Simulation summary

formula; symmetry; case; theory; remark; result
arsenic(III) selenide; C2/m; iridium at the arsenic position (IrAs), Wyckoff letter i, multiplicity 4, bonded to 6 Se, mean bond length 2.68 Å; r²SCAN+rVV10; this charge state isn't settled; "minimum Ir–Se interatomic distance in charge state -2 2.47 Å; iridium displacement from the lattice site in the -2 charge state 0.24 Å"
hydroxylated (0001) surface of α-Al2O3 with a bridging OH density of 15.3 nm⁻²; -; reaction O-H* + Ga2Cl6 → O-Ga2Cl5* + HCl (first ligand exchange), 1.37 nm² supercell; ωB97M-V//r²SCAN+rVV10; "not checked against measurements; other bonds change too"; "reaction energy from separated reactants to separated products -1.11 eV; energy change from separated reactants to products still adsorbed on the surface -1.70 eV; product desorption energy 0.59 eV"
(Ca, Nb)-codoped w-GaN with Ca on 25% and Nb on 12.5% of cation sites; -; stress-free, Ga30Ca12Nb6N48 SQS supercell, one configuration; r²SCAN; the same calculation in r2SCAN+rVV10 missed its lab check; "ε_xx^∞ (x ⊥ c) 6.03; ε_zz^∞ (z ∥ c) 5.98"
β-Si3N4(0001) slab terminated by 6.0 NH2 and 6.0 NH per square nanometer of surface; -; "Cl atom (in Cl4H3N2Si2; bonded to Si; one of 4 alike) of the adsorbed product of the step N-Si(SiCl3)Cl2* + N2H4 → N-Si(SiCl3)Cl(NHNH2)* + HCl (earlier: Si2Cl6 binds at N-H and loses Cl as HCl; SiCl3 = trichlorosilyl), θ = 0.67 nm⁻²"; PBEsol ΔSCF on r²SCAN+rVV10 geometries; "its lab check passed, but had no case like this; the product may have lower forms"; Cl 2p3/2 BE (vs. E_vac of the adsorbate-free surface, one-point calibration to experiment) 204.58 eV
bare TiN (100) substrate; -; "surface Ti atom (bonded to 5 N, and to F of the adsorbate; 0.2 Å above the adsorbate-free surface's top heavy atom; one of 3 alike) beside reacted SF4 (split into FS (on Ti) and 3 × F (on Ti)), θ = 0.86 nm⁻²"; r²SCAN+rVV10; other products may be lower; "length of the shortest titanium–nitrogen bond 2.10 Å; longest Ti–N bond length 2.29 Å; surface–adsorbate Ti–F bond length 1.79 Å"
the aqueous cleavage of the Si-Si bond of Si(OH)2-Si on an edge of a ten-atom cage cut from silicon and capped with H, as on a (100) face (a cluster model of silicon) by OH⁻ with N(CH3)4⁺; -; 3 further explicit waters, etchant at 1 mol/L, its parts already together, associative path; r²SCAN-D4/SMD//B3LYP-D4; "this method missed its lab check; in ωB97M-V/SMD it lies below a neighboring minimum, so is no barrier from that side"; ΔG(separated reactants → TS2) for Si–Si bond cleavage at 25 °C -6.2 kJ/mol
amorphous indium-gallium oxide (1:2 In:Ga); -; "O atom (bonded to 1 In and 2 Ga; 2.67 Å from the defect) at an O vacancy holding two H (charge +2; as one H on metal and a hydroxyl; the missing O was bonded to 3 Ga; nearest metals Ga at 1.8 Å, Ga at 2.3 Å, Ga at 2.7 Å, Ga at 3.0 Å and Ga at 3.0 Å)"; HSE06 on r²SCAN geometries; "such values missed their lab check; a learned potential made the glass"; C_Q (e²qQ/h) of ¹⁷O 4.29 MHz
otherwise bare AlN(10-10) surface; -; "reaction N2H4(g) + H* → N2H3* + H2(g) (exchange with a surface group; the molecule's H atom bonds to the surface group's H atom, and the rest of the molecule stays on the surface) at a surface Al atom, cell area 1.23 nm²"; r²SCAN+rVV10; "the saddle covers only a later part of the step; the saddle may be that of another motion"; transition-state shift in the cell's outward dipole with respect to the surface before the reaction step 0.45 e Å
the gas-phase ligand exchange Ti(C2H5)Cl3 + Zn(C2H5)2 → Ti(C2H5)2Cl2 + Zn(C2H5)Cl; -; -; ωB97M-V//ωB97X-D3(BJ); not checked against measurements; "298 K reaction enthalpy 4.5 kJ/mol; Δ_rG(100 °C, 1 bar) 6.7 kJ/mol; Δ_rG(200 °C, 1 bar) 7.4 kJ/mol; Δ_rG(300 °C, 1 bar) 8.2 kJ/mol; Δ_rG(400 °C, 1 bar) 8.9 kJ/mol"
one adsorbed Mn atom on a (110)-oriented Cu substrate compressed by 1.5% along both in-plane directions; -; -; transition-state theory on r²SCAN+rVV10; "not checked against measurements; only a scale, as the barrier is under 3 kT"; k_hop per path along the easiest direction (T = 400 °C) 1.5e+11 s⁻¹
monoclinic gallia; -; oxygen monovacancy (V_O), +2 charged defect on a 4-coordinated O site; HSE06 (partly with r²SCAN force constants) + T-matrix; "not checked against measurements; the defect's scattering is probably a little low; a charged defect's resonance can depend on the cell's size; a lower structure may have been missed; this charge state may not be the stable one"; frequency of the lowest phonon-scattering resonance, sharp or broad, determined from scattering phase shifts 3.3 THz
Mg3CdTe4; P-43m; Co on Mg's site, an ordered alloy; r²SCAN+rVV10 with HSE06 band edges; "a further charge may be stable; a charge may not be stable; this method missed its lab check"; most positive thermodynamically stable charge state 1 e